Simulation summary

WC gives alpha-Sn (space group Fd-3m) (+1.6% uniaxial strain along [001]) a near-Fermi-level density of states (DOS, window half-width ≈ 0.2 eV) of 0.085 states/eV per atom.
BLYP gives TaMo2SiC4 (space group P3m1) a near-Fermi-level density of states (DOS, window half-width ≈ 0.2 eV) of 0.126 states/eV per atom.
DFT-LDA gives TiFeCoGa (space group F-43m) (in the TiFeCoAl lattice) a near-Fermi-level density of states (DOS, window half-width ≈ 0.2 eV) of 0.179 states/eV per atom, an average electron speed at the Fermi level of 2.423 10⁵ m/s and a maximum spin magnetic moment on a single atom of 0.000 μB.
GGA-PBEsol gives W2Co3Al (space group Cmmm) (-3.6% equibiaxial strain in (001), other strain components zero) a near-Fermi-level density of states (DOS, window half-width ≈ 0.2 eV) of 0.778 states/eV per atom, an E_strain of 65.86 meV/atom and an average of the two in-plane principal stresses (tension taken as positive) of -25.93 GPa.
LDA (VWN) predicts that TaIr5 (space group Cmmm) (biaxial ε_∥ = +1.5%, (001) plane) has a near-Fermi-level density of states (DOS, window half-width ≈ 0.2 eV) of 0.651 states/eV per atom.
GGA-PBEsol gives MgScPdSn (space group F-43m) a near-Fermi-level density of states (DOS, window half-width ≈ 0.2 eV) of 0.404 states/eV per atom, an isotropic shear modulus μ (Hill approximation) of 19.11 GPa, a Hill Young's modulus E_H of 53.49 GPa, a C11 of 94.09 GPa, a C12 of 86.28 GPa and a C44 of 46.63 GPa.
TASK predicts that InB4Sb5 (space group Imm2) has a near-Fermi-level density of states (DOS, window half-width ≈ 0.2 eV) of 0.044 states/eV per atom.
DFT-LDA predicts that Sc3Ru2Zn (space group P4/mmm) has a near-Fermi-level density of states (DOS, window half-width ≈ 0.2 eV) of 0.643 states/eV per atom.
r2SCAN+rVV10 predicts that Ni3Co2Cu (space group P-3m1) has a near-Fermi-level density of states (DOS, window half-width ≈ 0.2 eV) of 0.995 states/eV per atom, a spin polarization near E_F of -68.84 % and a maximum spin magnetic moment on a single atom of 2.091 μB.
r2SCAN+SOC gives ScCo2Al (space group Fm-3m) (in the ScCo2Sn lattice) a near-Fermi-level density of states (DOS, window half-width ≈ 0.2 eV) of 0.233 states/eV per atom, a maximum spin magnetic moment on a single atom of 0.091 μB and a largest orbital moment magnitude on any atom of 0.001 μB.
HSE gives rhombohedral elemental antimony (space group R-3m) (biaxial ε_∥ = -3%, (10-10) plane) a near-Fermi-level density of states (DOS, window half-width ≈ 0.2 eV) of 0.062 states/eV per atom, an E_strain of 9.651 meV/atom and an average of the two in-plane principal stresses (tension taken as positive) of -1.711 GPa.
GGA-PBEsol predicts that Pt2CuAl (space group Fm-3m) has a near-Fermi-level density of states (DOS, window half-width ≈ 0.2 eV) of 0.459 states/eV per atom, an average electron speed at the Fermi level of 6.232 10⁵ m/s and a relative energy E_rel (reference: P4/mmm structure) of 52.03 meV/atom.
GGA-PBEsol gives ScRhPt2 (space group P4/mmm) (uniaxially strained by +1% along [100]) a near-Fermi-level density of states (DOS, window half-width ≈ 0.2 eV) of 0.816 states/eV per atom, an average electron speed at the Fermi level of 4.302 10⁵ m/s, an E_strain of 1.029 meV/atom and a stress along the uniaxial loading direction (positive for tension) of 2.234 GPa.
r²SCAN gives LaTiNi2 (space group Amm2) (in the LaScNi2 lattice) (remark: doubtful: the average over energy may be far from the value at the Fermi level itself, and can even change the other way) a near-Fermi-level density of states (DOS, window half-width ≈ 0.2 eV) of 0.961 states/eV per atom.
DFT-LDA gives CaCo3SnGe (space group P-6m2) (on the lattice of CaRh3SnGe) a near-Fermi-level density of states (DOS, window half-width ≈ 0.2 eV) of 1.233 states/eV per atom and a maximum spin magnetic moment on a single atom of 0.000 μB.
GGA-PBEsol gives PbSi6C (space group P3m1) a near-Fermi-level density of states (DOS, window half-width ≈ 0.2 eV) of 0.239 states/eV per atom.
In experiments on unstrained Co2MnGa (L21, Fm-3m), the ordered moment is 3 μB (for Mn). HSE gives Heusler Co2MnGa (space group Fm-3m) (-1% biaxial strain in the (111) plane) a near-Fermi-level density of states (DOS, window half-width ≈ 0.2 eV) of 0.302 states/eV per atom, a spin polarization near E_F of -18.48 % and a maximum spin magnetic moment on a single atom of 3.962 μB.
mBEEF predicts that LuHfZr2N (space group P4/mmm) has a near-Fermi-level density of states (DOS, window half-width ≈ 0.2 eV) of 0.887 states/eV per atom.
revTPSS predicts that Mn2CoSn (space group F-43m) has a near-Fermi-level density of states (DOS, window half-width ≈ 0.2 eV) of 1.050 states/eV per atom, an average electron speed at the Fermi level of 2.481 10⁵ m/s, a spin polarization near E_F of -57.39 % and a maximum spin magnetic moment on a single atom of 3.418 μB.
DFT-LDA gives SrRhP (space group P-6m2) a near-Fermi-level density of states (DOS, window half-width ≈ 0.2 eV) of 0.865 states/eV per atom.
DFT-LDA predicts that NiSbAs (space group Pmn21) has a near-Fermi-level density of states (DOS, window half-width ≈ 0.2 eV) of 0.423 states/eV per atom.
HSEsol gives Ti3Pt4 (space group I4/mmm) (+1.6% [100] uniaxial strain, lateral dimensions fixed) a near-Fermi-level density of states (DOS, window half-width ≈ 0.2 eV) of 0.482 states/eV per atom, an E_strain of 3.155 meV/atom and a stress along the uniaxial loading direction (positive for tension) of 4.121 GPa.
optB86b-vdW predicts that NbZn2Mg (space group P4/mmm) (on the lattice of NbZn2Al) has a near-Fermi-level density of states (DOS, window half-width ≈ 0.2 eV) of 0.434 states/eV per atom and an average electron speed at the Fermi level of 4.399 10⁵ m/s.
DFT-LDA predicts that Y2HfGa5 (space group I4mm) has a near-Fermi-level density of states (DOS, window half-width ≈ 0.2 eV) of 0.491 states/eV per atom.